Cl substituting for Ru at the coincidence interface of RuAl(110) with N-terminated TiN(111), most stable site, one solute atom per 1.64 nm², matched at 13:21 surface cells, rotated by 11.3°, TiN strained by 1.7% and -1.2% by r²SCAN (remark: an idealized interface, with no sites tried inside the TiN) => shortest Cl-Al distance from the solute 2.34 Å, shortest Cl-Ru distance from the solute 2.47 Å, shortest Cl-N distance from the solute 2.71 Å, Bader charge of the Cl solute -0.97 e, Voronoi volume of the Cl solute 13.3 Å³
Cl substituting for Al at the coincidence interface of Al3Sc(111) with O-terminated α-quartz SiO2(0001), most stable site, one solute atom per 0.87 nm², matched at 3:4 surface cells, rotated by 30°, SiO2 strained by 1.7% and 1.7% by r²SCAN (remark: an idealized interface, with no sites tried inside the SiO2; the partner has distorted; a lower structure may exist) => shortest Cl-Al distance from the solute 2.19 Å, shortest Cl-O distance from the solute 2.74 Å, Voronoi volume of the Cl solute 22.1 Å³